Computed values

We ran r2SCAN meta-GGA on CaPd2As2 (I4/mmm, tetragonal) and found that its average phonon frequency of the Ca atoms is 139 cm⁻¹, its average phonon frequency of the Pd atoms is 91 cm⁻¹ and its average phonon frequency of the As atoms is 160 cm⁻¹.
When Sc3InS6 (R3, rhombohedral) is calculated with r2SCAN meta-GGA, the average phonon frequency of the Sc atoms is 203 cm⁻¹, the average phonon frequency of the In atoms is 110 cm⁻¹ and the average phonon frequency of the S atoms is 231 cm⁻¹.
When YGaTeO6 (P-31c, trigonal) is calculated with r2SCAN meta-GGA, the average phonon frequency of the Y atoms is 171 cm⁻¹, the average phonon frequency of the Ga atoms is 240 cm⁻¹, the average phonon frequency of the Te atoms is 265 cm⁻¹ and the average phonon frequency of the O atoms is 470 cm⁻¹.
We ran r2SCAN+rVV10 on CaLa2Se4 (I-42d) and found that its average phonon frequency of the Ca atoms is 151 cm⁻¹, its average phonon frequency of the La atoms is 108 cm⁻¹ and its average phonon frequency of the Se atoms is 131 cm⁻¹.
We ran r2SCAN+rVV10 on chalcopyrite InGaSb2 and found that its average phonon frequency of the In atoms is 116 cm⁻¹, its average phonon frequency of the Ga atoms is 160 cm⁻¹ and its average phonon frequency of the Sb atoms is 126 cm⁻¹.
We ran r2SCAN+rVV10 on CaAl2Si2-type BaMg2As2 (P-3m1) and found that its average phonon frequency of the Ba atoms is 88 cm⁻¹, its average phonon frequency of the Mg atoms is 231 cm⁻¹ and its average phonon frequency of the As atoms is 144 cm⁻¹.
We ran r2SCAN+rVV10 on Er6CoBr10 (P-1, triclinic) and found that its average phonon frequency of the Er atoms is 105 cm⁻¹, its average phonon frequency of the Co atoms is 250 cm⁻¹ and its average phonon frequency of the Br atoms is 105 cm⁻¹.
When Ba3SiS5 (Pnma, orthorhombic) is calculated with r2SCAN+rVV10, the average phonon frequency of the Ba atoms is 85 cm⁻¹, the average phonon frequency of the Si atoms is 409 cm⁻¹ and the average phonon frequency of the S atoms is 217 cm⁻¹.
We ran r2SCAN+rVV10 on Bi2SnSe4 (R-3m) and found that its average phonon frequency of the Bi atoms is 72 cm⁻¹, its average phonon frequency of the Sn atoms is 79 cm⁻¹ and its average phonon frequency of the Se atoms is 117 cm⁻¹.
When KSbSeS (P-1, triclinic) is calculated with r2SCAN+rVV10, the average phonon frequency of the K atoms is 117 cm⁻¹, the average phonon frequency of the Sb atoms is 109 cm⁻¹, the average phonon frequency of the Se atoms is 120 cm⁻¹ and the average phonon frequency of the S atoms is 208 cm⁻¹.
We ran r2SCAN+rVV10 on CrZr3S8 (R-3m, rhombohedral) and found that its average phonon frequency of the Cr atoms is 183 cm⁻¹, its average phonon frequency of the Zr atoms is 145 cm⁻¹ and its average phonon frequency of the S atoms is 243 cm⁻¹.
When Ca2MgS3 (P-3m1, trigonal) is calculated with r2SCAN meta-GGA, the average phonon frequency of the Ca atoms is 194 cm⁻¹, the average phonon frequency of the Mg atoms is 196 cm⁻¹ and the average phonon frequency of the S atoms is 221 cm⁻¹.
When NbMnSi (P-62m, hexagonal) is calculated with r2SCAN meta-GGA, the average phonon frequency of the Nb atoms is 185 cm⁻¹, the average phonon frequency of the Mn atoms is 223 cm⁻¹ and the average phonon frequency of the Si atoms is 350 cm⁻¹.
When PdSe2O5 (C2/c, monoclinic) is calculated with r2SCAN+rVV10, the average phonon frequency of the Pd atoms is 180 cm⁻¹, the average phonon frequency of the Se atoms is 255 cm⁻¹ and the average phonon frequency of the O atoms is 446 cm⁻¹.
When ZnNi4O5 (Immm) is calculated with r2SCAN+U, the average phonon frequency of the Zn atoms is 183 cm⁻¹, the average phonon frequency of the Ni atoms is 229 cm⁻¹ and the average phonon frequency of the O atoms is 408 cm⁻¹.
We ran r2SCAN+rVV10 on Ba2AuP (Fm-3m) and found that its average phonon frequency of the Ba atoms is 77 cm⁻¹, its average phonon frequency of the Au atoms is 49 cm⁻¹ and its average phonon frequency of the P atoms is 164 cm⁻¹.
When Cd3BeSe4 (P-43m, cubic) is calculated with r2SCAN+rVV10, the average phonon frequency of the Cd atoms is 102 cm⁻¹, the average phonon frequency of the Be atoms is 409 cm⁻¹ and the average phonon frequency of the Se atoms is 153 cm⁻¹.
We ran r2SCAN+U on LiMnVF6 (P42nm, tetragonal) and found that its average phonon frequency of the Li atoms is 302 cm⁻¹, its average phonon frequency of the Mn atoms is 200 cm⁻¹, its average phonon frequency of the V atoms is 322 cm⁻¹ and its average phonon frequency of the F atoms is 283 cm⁻¹.
When manganese metasilicate (Pbcn, orthorhombic) is calculated with r2SCAN+U, the average phonon frequency of the Mn atoms is 189 cm⁻¹, the average phonon frequency of the Si atoms is 584 cm⁻¹ and the average phonon frequency of the O atoms is 493 cm⁻¹.
When tetragonal lanthanum oxyfluoride is calculated with r2SCAN meta-GGA, the average phonon frequency of the La atoms is 146 cm⁻¹, the average phonon frequency of the O atoms is 377 cm⁻¹ and the average phonon frequency of the F atoms is 230 cm⁻¹.
When Sr5CaTe6 (C2/m) is calculated with r2SCAN+rVV10, the average phonon frequency of the Sr atoms is 108 cm⁻¹, the average phonon frequency of the Ca atoms is 145 cm⁻¹ and the average phonon frequency of the Te atoms is 90 cm⁻¹.
When Ca2MgRuO6 (P21/c, monoclinic) is calculated with r2SCAN meta-GGA, the average phonon frequency of the Ca atoms is 197 cm⁻¹, the average phonon frequency of the Mg atoms is 330 cm⁻¹, the average phonon frequency of the Ru atoms is 273 cm⁻¹ and the average phonon frequency of the O atoms is 411 cm⁻¹.
When Ba3Sb2O6 (P-1, triclinic) is calculated with r2SCAN meta-GGA, the average phonon frequency of the Ba atoms is 95 cm⁻¹, the average phonon frequency of the Sb atoms is 169 cm⁻¹ and the average phonon frequency of the O atoms is 344 cm⁻¹.
We ran r2SCAN meta-GGA on L21 Fe2VAl and found that its average phonon frequency of the Fe atoms is 265 cm⁻¹, its average phonon frequency of the V atoms is 267 cm⁻¹ and its average phonon frequency of the Al atoms is 364 cm⁻¹.